DFT results

compound; system; functional; remark; result
CF₂O* → CFO* + F* on Ir(100); -; rev-vdW-DF2; not checked against measurements; ΔrE for separately adsorbed species -0.86 eV
GaSb (110) surface, otherwise clean; "reaction AsH2* + H* → AsH* + H2(g) (elimination from an adsorbed fragment; the group's H leaves with the other site's H) at two bonded surface atoms (Ga-AsH2 and Sb-H), slab model with a 1.58 nm² lateral cell"; RPBE//r2SCAN+rVV10; not checked against measurements; ΔE_rxn (separated products, best site found) 0.03 eV
reaction Rh(EtCp)(cod)* + O* → Rh(cyclo[CCH2CH2CHCHCH2CH2CH])(EtCp)* + OH* on Rh(100); cod: 1,5-cyclooctadiene; rev-vdW-DF2; "this method puts whole depositions too far uphill; an adsorbed state has a lower form, perhaps behind a barrier; an adsorbate's ring lies on the surface, and has nearly left its metal"; ΔrE for separately adsorbed species -2.18 eV
Ge(111), with one H on each top Ge atom; etch step (*Ge)GeI3 + H(g) → *Ge• + GeHI3(g) (H• breaking the last Ge-Ge back bond), 1.25 nm² cell; r2SCAN+rVV10; "not checked against measurements; other bonds change too"; "net energy change from isolated reactants to isolated products -0.59 eV; reaction energy from separated reactants to adsorbed products -1.03 eV; E_des of the gaseous product 0.44 eV"
low-cristobalite SiO₂(101) carrying 4.9 single silanol (≡Si–OH) sites per nm²; "etch step (*CH2)2(*O)SiF + CH3F(g) → (*CH2)2SiF2 + *OCH3 (CH3F breaking the Si-O back bond; CH2 in place of two of the site's O neighbours), simulation box with 1.63 nm² in-plane area"; RPBE//r2SCAN+rVV10; not checked against measurements; product energy minus the sum of the isolated reactant energies 1.41 eV
cleavage of CH₃CH₂OH* into CH₂CH₂OH* and H* on the (0001) face of ruthenium predosed with 1.9 chd per square nanometre; 1.59 nm² cell, chd: 1,3-cyclohexadiene; r2SCAN+rVV10//rev-vdW-DF2; not checked against measurements; ΔrE for separately adsorbed species -0.25 eV
the reaction AlH2* + CuCl* → AlH2Cl* + Cu* on Al/Cu-terminated θ-CuAl2(101); -; rev-vdW-DF2; this method puts whole depositions too far uphill; ΔrE for separately adsorbed species -0.25 eV
La₂Si₂O₇ with an amorphous structure; reaction La-O + H2S → La-SH + H-O of one molecule with one La-O bond, lowest identified by screening such bonds; r2SCAN+rVV10; "this method missed its lab check on reaction energies; a learned potential made the glass; the search is unsure in glasses with a metal; the attacked bond doesn't fully break"; reaction energy relative to the gas-phase molecule and the pristine glass (negative = exothermic) -1.21 eV
Al–I bond cleavage in surface-bound Al(CH₃CH(CH₂)CH₃)2I, giving adsorbed Al(CH₃CH(CH₂)CH₃)2 and adsorbed I, on Al/Cu-terminated η2-CuAl(001) (lattice axes b < c < a); -; optB88-vdW//rev-vdW-DF2; this method puts whole depositions too far uphill; ΔrE for separately adsorbed species -0.01 eV
α-AlF₃(011̄2) plus one AlF₃ unit; ligand transfer F* + B(CH3)3 → CH3* + BF(CH3)2, which hands CH3 to the added Al atom (originally bonded to 5 F), periodic surface cell, 1.92 nm² in area; rev-vdW-DF2//r2SCAN+rVV10; "not checked against measurements; the product has a lower form"; "energy of reaction between the separated reactants and the separated products 0.40 eV; energy to desorb the gaseous product 0.49 eV"
reaction AlH₃* + NiCl₂* → AlH₃Cl* + NiCl* on the Al-terminated Ni₂Al₃(101̄1) surface; -; optB88-vdW//rev-vdW-DF2; this method puts whole depositions too far uphill; ΔrE for separately adsorbed species -0.05 eV
clean rutile-type SnO₂(110); etch step F2(g) → F (on 1 O) + F (on 1 Sn) (F2 breaking its F-F bond), simulation box with 1.29 nm² in-plane area; RPBE//r2SCAN+rVV10; "not checked against measurements; sensitive to the slab's thickness"; product energy minus the sum of the isolated reactant energies -2.09 eV
Hf(NH₂)Br₂* → Hf(NH₂)Br* + Br* on Hf/N-terminated HfN(100); -; optB88-vdW//rev-vdW-DF2; this method puts whole depositions too far uphill; ΔrE for separately adsorbed species -0.11 eV
splitting of surface-bound SiBrI into surface-bound SiBr and one iodine adatom on the molybdenum/silicon-terminated (110) face of tetragonal MoSi₂; -; optB88-vdW//rev-vdW-DF2; not checked against measurements; ΔrE for separately adsorbed species -0.11 eV
Ta(110) with 3.3 Br per nm² on its terrace; etch step *TaBr + *Br → TaBr2(g) (the Ta is an adatom, and takes Br from the terrace), 1.23 nm² cell; RPBE//r2SCAN+rVV10; "not checked against measurements; its electronic state is in doubt"; "reaction energy to the adsorbed products, before desorption 0.34 eV; E(adsorbed product, lowest form found) − E(reactant state) -0.36 eV"
the reaction CH3CHCH2N(CH3)CH3* → CH3CHCHN(CH3)CH3* + H* on Ni/Si-terminated NiSi(010) (axes b < a < c); -; RPBE//rev-vdW-DF2; not checked against measurements; ΔrE for separately adsorbed species 0.25 eV